First-principles data

reaction Rh(acac)(cod)* → Rh(cod)* + acac* on Rh(211) precovered with 1.1 acac per nm², 1.78 nm² cell, acac: acetylacetonate, cod: 1,5-cyclooctadiene | r2SCAN+rVV10//rev-vdW-DF2 (remark: the same calculation in rev-vdW-DF2 missed its lab check on clean surfaces' barriers; the barrier may be far too high, as the path may not begin at the reactant's lowest pose; the clean surface was searched harder than the layer; the slab's lower magnetic state isn't used) | transition-state energy relative to that on the clean surface, both referenced to the gas phase: 1.45 eV
reaction Ir(CH2CHCHCH2)(Cp)* → Ir(Cp)* + CH2CHCHCH2* on Ir(111) precovered with 7.4 O per nm², surface cell area 1.61 nm² | r2SCAN+rVV10//rev-vdW-DF2 (remark: the same calculation in rev-vdW-DF2 missed its lab check on clean surfaces' barriers; DFT didn't follow the whole path; the clean surface's value is doubtful; it binds differently on the clean surface) | transition-state energy relative to that on the clean surface, both referenced to the gas phase: 0.44 eV
the reaction HCOOH* → CHOH* + O* on Ru(0001) precovered with 1.3 (Cp) per nm², 1.59 nm² cell | rev-vdW-DF2 (remark: this method missed its lab check on clean surfaces' barriers; the clean surface's cell may differ in width) | transition-state energy relative to that on the clean surface, both referenced to the gas phase: 0.22 eV